Within r²SCAN ΔSCF, an In atom (with a share of the trapped electrons; neighbours O at 2.09, 2.10, 2.10 and 2.32 Å; nearest metal In at 3.02 Å; 2.13 Å from the defect) at an O vacancy holding one H (charge -1; as H on metal; the missing O was bonded to 2 In and 1 Ga; nearest metals In at 1.6 Å, In at 2.1 Å, Ga at 2.4 Å, Zn at 3.6 Å and In at 3.9 Å) in amorphous InGaZnO_x (In/Ga/Zn molar ratio 10/1/1) (remark: not checked against measurements; a learned potential made the glass; it may ionize in a larger cell; metals trap two of the electrons, and in HSE06 such forms are almost never as stable as charge +1; without the cell's charged background, about 0.2 eV higher per unit of positive charge) is found to have an In 3d core-level binding energy shift relative to the In average in the defect-free film of -0.27 eV.
Within r2SCAN meta-GGA, interstitial H next to interstitial O in beta-Ga2O3 (C2/m) (net spin 1 μB at charge 0 and 0 μB at charge -1, in a metastable form at charge 0) (remark: one charge is never the lowest (negative U); such barriers missed their lab check, and real ones can be far lower) is found to have a height of the crossing point above the initial-state minimum in the configuration coordinate diagram, electron capture at q = 0 of 0.00 eV.
Within ωB97X-D3(BJ), the post-reactive complex in the gas-phase reaction of TiHBr$_{3}$ with H$_{2}$ to give TiH$_{2}$Br$_{2}$ and HBr (calculated as a singlet) is found to have a H–Br separation for the bond created by the reaction of 1.42 Å and a H-Br MBO (bond formed on reaction) of 0.96.
Within r²SCAN with semicore states, an In atom (bonded to 5 O at 2.04 to 2.29 Å) in amorphous InGaZnO_x (In/Ga/Zn molar ratio 2/1/2) (defect-free, melt-quenched sample 5) (remark: such values missed their lab check, which had only other elements; a learned potential made the glass) is found to have a nuclear quadrupole interaction constant C_Q(¹¹⁵In) of 212 MHz.
Within ωB97X-D3(BJ), the complex of Co(SiCl$_{3}$)(CO)$_{3}$ with CH$_{3}$CHCH$_{2}$ resulting from gas-phase silyl group transfer between Co(CH$_{2}$CHCH$_{2}$)(CO)$_{3}$ and SiHCl$_{3}$ (calculated as a singlet) is found to have an interatomic distance R(Co-C) for the bond cleaved during the reaction of 2.11 Å, a Mayer bond order of the Co–C bond broken in the reaction of 1.14, an interatomic distance R(H-Si) for the bond cleaved during the reaction of 4.28 Å, a Mayer bond order of the H–Si bond broken in the reaction of 0.00, a Co–Si separation for the bond created by the reaction of 2.24 Å and a Co-Si MBO (bond formed on reaction) of 0.87.
gaseous GaMe(vinyl) (name: methyl(vinyl)gallium) was studied in binary-encounter-Bethe (BEB) theory on G0W0 levels//ωB97X-D3(BJ) (remark: not checked against measurements), where its total electron-impact ionization cross section Q$_{ion}$(50 eV) equals 11.6 Å², its total electron-impact ionization cross section Q$_{ion}$(70 eV) equals 12.1 Å², its total electron-impact ionization cross section Q$_{ion}$(100 eV) equals 11.7 Å², its total electron-impact ionization cross section Q$_{ion}$(200 eV) equals 9.29 Å², its total electron-impact ionization cross section Q$_{ion}$(500 eV) equals 5.63 Å² and its total electron-impact ionization cross section Q$_{ion}$(1000 eV) equals 3.50 Å².
Within r²SCAN ΔSCF on r²SCAN+rVV10 geometries, a C atom (bonded to N and 3 C) of intact adsorbed tBuNH2 on adsorbate-free Rh (111) facet (θ = 1.01 nm⁻²) (remark: its lab check passed, but had no case like this; the hole is probably overscreened in this small cell) is found to have a binding energy of the C 1s photoemission line (zero at the Fermi level, calibrated using one measured line) of 286.31 eV.
Within r²SCAN+rVV10, the reaction O-InMe2* + O3 → O-InMe(CH2-OOOH)* (oxidant's insertion; following O-H* + InMe3 → O-InMe2* + CH4; the grafted In is bonded to one O and one OH of the surface) on hydroxylated bixbyite In2O3(111), with 3.4 bridging OH per nm² (1.78 nm² cell) is found to have a transition-state Bader charge of the reacting C atom of -0.49 e and a transition-state Bader charge of the reacting H atom of 0.40 e.
Within DD-r²SCAN, Mg incorporated on the Hf sublattice next to W incorporated on the Hf sublattice in ordered Hf$_{0.5}$Zr$_{0.5}$O$_{2}$ (Pc) (chemically ordered alloy, most stable configuration at every charge state) (remark: not checked against measurements) is found to have a relaxation volume at charge -1, Fermi level at the top of the valence band of -2.9 Å3 and a relaxation volume of the defect with charge -1, electron chemical potential at the CBM of -5.0 Å3.
Within binary-encounter-Bethe (BEB) theory on G0W0 levels//ωB97X-D3(BJ), gaseous GeH3 (name: germyl radical) (remark: this method missed its lab check) is found to have a peak total electron-impact ionisation cross-section of 5.26 Å².
a superlattice of alternating (100) layers of anatase TiO$_{2}$ and SiO$_{2}$ (2/2 SL, fully relaxed, P2/m, a, b, c as in undistorted anatase) was studied in DFT-LDA (remark: the same calculation in r2SCAN+rVV10 missed its lab check), where its frequency of the soft mode polarized along a equals 403 1/cm, its soft-mode frequency ω$_{s}$ in the b direction equals 315 1/cm, its soft-mode wavenumber along c equals 322 1/cm, its proportion of the ionic dielectric response along a arising from the soft phonon equals 0.21, its fractional soft-mode contribution to ε$_{ion}$ along b equals 0.20 and its fraction of the c-axis ionic permittivity due to the soft mode equals 0.20.
Within HSE06 hybrid DFT, Be incorporated on the Si sublattice next to vanadium incorporated on the Si sublattice in 4H-carborundum (lowest-energy configuration for each charge state) (remark: not checked against measurements) is found to have a relaxation volume at charge -2, Fermi level at the top of the valence band of 2.9 Å3, a relaxation volume of the defect with charge -2, electron chemical potential at the CBM of 2.2 Å3, a dE_f/dε_∥ ((001) biaxial strain, tension positive, charge state -2, E$_{F}$ = E$_{VBM}$) of -72 meV/%, a strain derivative of the defect formation energy for uniaxial stress along [100] (tensile strain positive), charge state -2, E$_{F}$ at the VBM, minimum over defect orientations of -34 meV/% and a maximum strain derivative of the defect formation energy over orientations, uniaxial tension along [100], charge state -2, Fermi level at the VBM of -26 meV/%.
HN(CH$_{3}$)$_{2}$ adsorbed on Al-terminated D023-ZrAl$_{3}$(110) was studied in rev-vdW-DF2 (remark: this method missed its lab check), where its chemisorption or physisorption energy (negative if bound) equals -1.24 eV and its formation energy referenced to gas-phase CH$_{4}$, NH$_{3}$ and H$_{2}$ equals 0.65 eV.
I at a vacancy trap site in nickel (Fm$\bar{3}$m) (FM state, I 12-fold coordinated to Ni) was studied in RPBE, where its Bader charge on I equals -0.03 e, its Bader atomic volume of iodine equals 17.9 Å3, its I site moment, m(I) equals 0.03 μ_B and its change in total magnetic moment relative to the perfect crystal equals -3.4 μ_B.
Within binary-encounter-Bethe (BEB) theory on G0W0 levels//ωB97X-D3(BJ), gaseous [CuI]2 (name: copper monoiodide dimer) (remark: not checked against measurements) is found to have a peak total electron-impact ionisation cross-section of 15.9 Å² and an incident electron energy at maximum ionization cross section of 92 eV.
P substituting for Si at the coincidence interface of C54 TiSi2(001) with two sheets of graphene (substituting for Si 1.7 Å from the interface plane, one solute atom per 0.59 nm², matched at 1:4 surface cells, rotated by 0.1°, graphene strained by -2.8% and -3.4%, with a the shortest axis and c the longest) was studied in r²SCAN+rVV10 (remark: not checked against measurements; an idealized interface, with no sites tried inside the graphene), where its E$_{seg}$ relative to a substitutional site in bulk TiSi$_{2}$ (negative if bound) equals -0.30 eV.
Within HSE06 hybrid DFT, O-site N near the a-HfO$_{2}$/a-InGaZn$_{4}$O$_{7}$ interface (at a depth of 2.9 Å in amorphous InGaZn$_{4}$O$_{7}$ from interface 2, with 1 Ga and 3 Zn nearest neighbors) (remark: one site in one model; its depth differs with its charge; this method missed its lab check) is found to have an isotropic 14N hyperfine parameter at the most spin-polarized atom in charge state +4 of 48.3 MHz.
Within RPBE//rev-vdW-DF2, SiH$_{3}$N(CH$_{3}$)$_{2}$* → SiH$_{2}$N(CH$_{3}$)$_{2}$* + H* on Ni-precovered Ni/Si-terminated NiSi(111) (7.8 Ni/nm²) (slab cell with a surface area of 1.16 nm²) (remark: an adsorbed state may be short-lived; it may split as it lands) is found to have an E$_{a}$ from the adsorbed reactant of 0.02 eV.
the gas-phase reaction between AlCl3 and GeH3 yielding AlCl2 and GeH3Cl by abstraction was studied in ωB97X-D3(BJ), where its entropy change of the reaction at 298 K and 1 bar equals 10.5 J/(mol K) and its ΔZPE of reaction equals 6.2 kJ mol⁻¹.
Vanadium (V, which isn't a vacancy) on Hf's site in HfSiO4 (I41/amd) (net spin 0 μB at charge +1 and 1 μB at charge 0) was studied in HISS, where its configuration-coordinate difference ΔQ between the q = +1 and q = 0 equilibrium geometries equals 1.73 amu^½ Å and its maximum ionic displacement between the +1 and 0 charge states equals 0.11 Å.
the reaction Ir(C2H4)2(Cp)* → Ir(cyclo[CCHCHCHCH])(C2H4)2* + H* on Ir(111) precovered with 5.0 O per nm² (slab cell with a surface area of 1.61 nm²) was studied in RPBE//rev-vdW-DF2 (remark: the barrier may be too low, as DFT didn't follow the whole path; no saddle, as the path falls straight to the products; the reactant is unbound in this method, so this means little), where its top of the proposed energy profile, referenced to the adsorbed reactant equals 0.68 eV.
Within r²SCAN+rVV10, the band of the O-H stretch of hydrogen-bonded OH bonded to Si (2 modes per cell) at the reacting site before the step B-O-H* + HfCl4 → B-O-HfCl3* + HCl (earlier: BCl3 binds at O-H and loses Cl as HCl, then H2O replaces the grafted group's Cl with OH, releasing HCl (twice)) on α-cristobalite SiO$_{2}$(101) with a single-silanol density of 4.9 nm⁻² (1.6 nm² per periodic cell) (remark: such values missed their lab check in r2SCAN+rVV10) is found to have a harmonic wavenumber of the lowest mode in the band of 3561 1/cm and a harmonic wavenumber of the highest mode in the band of 3596 1/cm.
an extra H atom placed interstitially in amorphous In-Ga-Sn-Zn oxide with In:Ga:Sn:Zn = 2:1:1:2 (sample mean) was studied in DD-PBE0 + transition-state theory with r²SCAN prefactors (remark: a learned potential made the glass; the activation energy is too high, to judge by measurements on In-Ga-Zn oxides), where its common logarithm of the defect's diffusion coefficient in cm² s⁻¹, charge state +1, 100 °C equals -18.7, its common logarithm of the defect's diffusion coefficient in cm² s⁻¹, charge state +1, 200 °C equals -15.0, its common logarithm of the defect's diffusion coefficient in cm² s⁻¹, charge state +1, 300 °C equals -12.6 and its common logarithm of the defect's diffusion coefficient in cm² s⁻¹, charge state +1, 400 °C equals -10.9.
Within DD-RSH-CAM, Nb incorporated on the Al sublattice in ordered In$_{0.125}$Al$_{0.875}$N (Cm) (ordered alloy, Wyckoff position 4b, coordinated by 4 N at an average distance of 1.90 Å) (remark: less sure for a partly filled d or f shell) is found to have a double donor level (+2/+1) above E$_{v}$ of 3.00 eV, a double donor level (+2/+1) below E$_{c}$ of 2.22 eV, a donor level (+1/0) above E$_{v}$ of 3.86 eV and a donor level (+1/0) below E$_{c}$ of 1.36 eV.